First-principles data

According to scalar-relativistic r2SCAN, an isolated neutral Ca–Au atom pair (in the lowest electronic state located) has an energy of the HOMO with the atoms 0.3 Å apart of -4.97 eV, an energy of the HOMO with the atoms 0.35 Å apart of -3.41 eV, an energy of the HOMO with the atoms 0.4 Å apart of -4.36 eV, an energy of the HOMO with the atoms 0.45 Å apart of -1.68 eV, an energy of the HOMO with the atoms 0.5 Å apart of -2.27 eV and an energy of the HOMO with the atoms 0.6 Å apart of -3.36 eV.
According to scalar-relativistic r2SCAN, an isolated neutral K–Hf atom pair (in the lowest electronic state located) has an energy of the HOMO with the atoms 2.2 Å apart of -2.51 eV, an energy of the HOMO with the atoms 2.4 Å apart of -2.43 eV, an energy of the HOMO with the atoms 2.6 Å apart of -2.33 eV, an energy of the HOMO with the atoms 2.8 Å apart of -2.24 eV and an energy of the HOMO with the atoms 3 Å apart of -2.16 eV.
At the scalar-relativistic r2SCAN level, an isolated neutral Sb–Hg atom pair (in the lowest electronic state located) shows an energy of the HOMO with the atoms 0.9 Å apart of -1.66 eV, an energy of the HOMO with the atoms 1 Å apart of -2.69 eV, an energy of the HOMO with the atoms 1.1 Å apart of -5.72 eV, an energy of the HOMO with the atoms 1.2 Å apart of -6.06 eV, an energy of the HOMO with the atoms 1.3 Å apart of -5.69 eV and an energy of the HOMO with the atoms 1.4 Å apart of -5.39 eV.
According to scalar-relativistic r2SCAN, an isolated pair of neutral B and Ta atoms (lowest electronic state found) has an energy of the HOMO with the atoms 1 Å apart of -3.89 eV, an energy of the HOMO with the atoms 1.1 Å apart of -3.92 eV, an energy of the HOMO with the atoms 1.2 Å apart of -3.71 eV, an energy of the HOMO with the atoms 1.3 Å apart of -3.62 eV, an energy of the HOMO with the atoms 1.4 Å apart of -3.58 eV and an energy of the HOMO with the atoms 1.5 Å apart of -4.59 eV.
According to scalar-relativistic r2SCAN, an isolated neutral Nb–Bi atom pair (in the lowest electronic state located) has an energy of the HOMO with the atoms 0.4 Å apart of -3.18 eV, an energy of the HOMO with the atoms 0.45 Å apart of -3.51 eV, an energy of the HOMO with the atoms 0.5 Å apart of -3.93 eV, an energy of the HOMO with the atoms 0.6 Å apart of -4.91 eV, an energy of the HOMO with the atoms 0.7 Å apart of -4.75 eV and an energy of the HOMO with the atoms 0.8 Å apart of -4.50 eV.
At the scalar-relativistic r2SCAN level, an isolated neutral Re–Hg atom pair (in the lowest electronic state located) shows an energy of the HOMO with the atoms 1.6 Å apart of -4.27 eV, an energy of the HOMO with the atoms 1.8 Å apart of -3.78 eV, an energy of the HOMO with the atoms 2 Å apart of -3.82 eV, an energy of the HOMO with the atoms 2.2 Å apart of -4.21 eV, an energy of the HOMO with the atoms 2.4 Å apart of -4.24 eV and an energy of the HOMO with the atoms 2.6 Å apart of -4.32 eV.
At the scalar-relativistic r2SCAN level, an isolated neutral Rb–Hf atom pair (in the lowest electronic state located) shows an energy of the HOMO with the atoms 0.8 Å apart of -3.54 eV, an energy of the HOMO with the atoms 0.9 Å apart of -3.46 eV, an energy of the HOMO with the atoms 1 Å apart of -3.68 eV, an energy of the HOMO with the atoms 1.1 Å apart of -3.82 eV, an energy of the HOMO with the atoms 1.2 Å apart of -3.41 eV and an energy of the HOMO with the atoms 1.3 Å apart of -3.28 eV.
According to scalar-relativistic r2SCAN, an isolated neutral Tc–Tl atom pair (in the lowest electronic state located) has an energy of the HOMO with the atoms 1.5 Å apart of -4.54 eV, an energy of the HOMO with the atoms 1.6 Å apart of -3.95 eV, an energy of the HOMO with the atoms 1.8 Å apart of -4.05 eV, an energy of the HOMO with the atoms 2 Å apart of -4.34 eV, an energy of the HOMO with the atoms 2.2 Å apart of -4.22 eV and an energy of the HOMO with the atoms 2.4 Å apart of -3.94 eV.
At the scalar-relativistic r2SCAN level, an isolated neutral Y–Ru atom pair (in the lowest electronic state located) shows an energy of the HOMO with the atoms 0.3 Å apart of -2.63 eV, an energy of the HOMO with the atoms 0.35 Å apart of -2.67 eV, an energy of the HOMO with the atoms 0.4 Å apart of -2.36 eV, an energy of the HOMO with the atoms 0.45 Å apart of -2.47 eV, an energy of the HOMO with the atoms 0.5 Å apart of -3.05 eV and an energy of the HOMO with the atoms 0.6 Å apart of -2.46 eV.
At the scalar-relativistic r2SCAN level, an isolated neutral Rb–Ta atom pair (in the lowest electronic state located) shows an energy of the HOMO with the atoms 2.4 Å apart of -2.90 eV, an energy of the HOMO with the atoms 2.6 Å apart of -2.81 eV and an energy of the HOMO with the atoms 2.8 Å apart of -2.66 eV.
According to scalar-relativistic r2SCAN, an isolated neutral Cu–Hg atom pair (in the lowest electronic state located) has an energy of the HOMO with the atoms 1.4 Å apart of -3.75 eV, an energy of the HOMO with the atoms 1.5 Å apart of -3.89 eV, an energy of the HOMO with the atoms 1.6 Å apart of -4.02 eV, an energy of the HOMO with the atoms 1.8 Å apart of -4.23 eV, an energy of the HOMO with the atoms 2 Å apart of -4.39 eV and an energy of the HOMO with the atoms 2.2 Å apart of -4.51 eV.
According to scalar-relativistic r2SCAN, an isolated neutral Ni–Cu atom pair (in the lowest electronic state located) has an energy of the HOMO with the atoms 0.6 Å apart of -6.71 eV, an energy of the HOMO with the atoms 0.7 Å apart of -6.73 eV, an energy of the HOMO with the atoms 0.8 Å apart of -5.88 eV, an energy of the HOMO with the atoms 0.9 Å apart of -4.79 eV, an energy of the HOMO with the atoms 1 Å apart of -4.23 eV and an energy of the HOMO with the atoms 1.1 Å apart of -4.01 eV.